Calculated properties

Task: estimate the r2SCAN+rVV10 result for a-Si0.19B0.17C0.64 (density 2.982 g/cm³) (remark: a learned potential made the glass).
Answer: harmonic c_V at 500 K 1.17 J/g·K and harmonic c_V at 600 K 1.29 J/g·K

Q: What does r2SCAN+rVV10 give for a-C0.66H0.34 (density 1.743 g/cm³) (remark: a learned potential made the glass)?
A: The harmonic c_V at 100 K is 0.232 J/g·K, the harmonic c_V at 150 K is 0.405 J/g·K, the harmonic c_V at 200 K is 0.587 J/g·K, the harmonic c_V at 250 K is 0.774 J/g·K, the harmonic c_V at 300 K is 0.960 J/g·K and the harmonic c_V at 400 K is 1.31 J/g·K.

Task: estimate the r2SCAN+rVV10 result for a-Zr0.76Y0.24O1.88 (remark: a learned potential made the glass).
Answer: harmonic c_V at 500 K 0.536 J/g·K and harmonic c_V at 600 K 0.552 J/g·K

Task: estimate the r2SCAN+rVV10 result for a-ZnO-SnO2-GeO2 (16 mol% SnO2 and 9 mol% GeO2, balance ZnO) (remark: a learned potential made the glass).
Answer: harmonic c_V at 100 K 0.217 J/g·K, harmonic c_V at 150 K 0.308 J/g·K, harmonic c_V at 200 K 0.378 J/g·K, harmonic c_V at 250 K 0.429 J/g·K, harmonic c_V at 300 K 0.465 J/g·K and harmonic c_V at 400 K 0.512 J/g·K

Task: estimate the r2SCAN+rVV10 result for amorphous Sb47Ge15Te38 (remark: a learned potential made the glass).
Answer: harmonic c_V at 500 K 0.212 J/g·K and harmonic c_V at 600 K 0.213 J/g·K

Task: estimate the r2SCAN meta-GGA result for amorphous Ti46P24Ta15Zr15 (remark: a learned potential made the glass).
Answer: harmonic c_V at 500 K 0.342 J/g·K and harmonic c_V at 600 K 0.346 J/g·K

Q: What does r2SCAN+rVV10 give for a-As34Te66 (remark: a learned potential made the glass)?
A: The harmonic c_V at 100 K is 0.182 J/g·K, the harmonic c_V at 150 K is 0.204 J/g·K, the harmonic c_V at 200 K is 0.213 J/g·K, the harmonic c_V at 250 K is 0.218 J/g·K, the harmonic c_V at 300 K is 0.221 J/g·K and the harmonic c_V at 400 K is 0.224 J/g·K.

Task: estimate the r2SCAN+rVV10 result for a-Si0.5As0.2Te0.3 (remark: a learned potential made the glass).
Answer: harmonic c_V at 100 K 0.199 J/g·K, harmonic c_V at 150 K 0.255 J/g·K, harmonic c_V at 200 K 0.291 J/g·K, harmonic c_V at 250 K 0.314 J/g·K, harmonic c_V at 300 K 0.329 J/g·K and harmonic c_V at 400 K 0.345 J/g·K

Q: What does r2SCAN meta-GGA give for amorphous Co56B28Hf10Ni6 (remark: a learned potential made the glass)?
A: The harmonic c_V at 100 K is 0.185 J/g·K, the harmonic c_V at 150 K is 0.261 J/g·K, the harmonic c_V at 200 K is 0.310 J/g·K, the harmonic c_V at 250 K is 0.342 J/g·K, the harmonic c_V at 300 K is 0.364 J/g·K and the harmonic c_V at 400 K is 0.391 J/g·K.

Task: estimate the r2SCAN+rVV10 result for a-Zn0.7Sn0.18In0.12O1.24 (remark: a learned potential made the glass).
Answer: harmonic c_V at 100 K 0.205 J/g·K, harmonic c_V at 150 K 0.293 J/g·K, harmonic c_V at 200 K 0.359 J/g·K, harmonic c_V at 250 K 0.407 J/g·K, harmonic c_V at 300 K 0.441 J/g·K and harmonic c_V at 400 K 0.483 J/g·K

Q: What does r2SCAN+rVV10 give for amorphous Hf68Ba19Al13 oxynitride with 31% N (remark: a learned potential made the glass)?
A: The harmonic c_V at 500 K is 0.321 J/g·K and the harmonic c_V at 600 K is 0.332 J/g·K.

Q: What does r2SCAN+rVV10 give for amorphous Ta56Ga30Hf14 oxide (remark: a learned potential made the glass)?
A: The harmonic c_V at 500 K is 0.378 J/g·K and the harmonic c_V at 600 K is 0.392 J/g·K.

Q: What does r2SCAN meta-GGA give for B10Co81P9 amorphous alloy (remark: a learned potential made the glass)?
A: The harmonic c_V at 100 K is 0.231 J/g·K, the harmonic c_V at 150 K is 0.322 J/g·K, the harmonic c_V at 200 K is 0.374 J/g·K, the harmonic c_V at 250 K is 0.406 J/g·K, the harmonic c_V at 300 K is 0.426 J/g·K and the harmonic c_V at 400 K is 0.449 J/g·K.

Task: estimate the r2SCAN+rVV10 result for a-Ge36Si27Te37 (remark: a learned potential made the glass).
Answer: harmonic c_V at 100 K 0.194 J/g·K, harmonic c_V at 150 K 0.236 J/g·K, harmonic c_V at 200 K 0.261 J/g·K, harmonic c_V at 250 K 0.275 J/g·K, harmonic c_V at 300 K 0.284 J/g·K and harmonic c_V at 400 K 0.294 J/g·K

Q: What does r2SCAN+rVV10 give for a-Si0.86Mg0.14OxNy (N/(N+O) = 0.25) (remark: a learned potential made the glass)?
A: The harmonic c_V at 500 K is 0.979 J/g·K and the harmonic c_V at 600 K is 1.04 J/g·K.

Q: What does r2SCAN+rVV10 give for an amorphous solid of 70.1% TeO2, 24.9% WO3, 5.0% ZrO2 by moles (remark: a learned potential made the glass)?
A: The harmonic c_V at 100 K is 0.169 J/g·K, the harmonic c_V at 150 K is 0.236 J/g·K, the harmonic c_V at 200 K is 0.286 J/g·K, the harmonic c_V at 250 K is 0.324 J/g·K, the harmonic c_V at 300 K is 0.352 J/g·K and the harmonic c_V at 400 K is 0.389 J/g·K.